Simulation summary

MS0 predicts that a tetragonal Ti2NbZn3(110) slab (#123) (thickness t = 7.9 Å) has a work function of 3.98 eV.

OFR2 gives an As dopant on a Ge site (As_Ge) (next to 1 Ge and 3 Sn) in trigonal Sn5Ge7 (#143) (substitution level 1/21) a density of states within about 0.4 eV of the Fermi level of 0.193 states/eV per atom.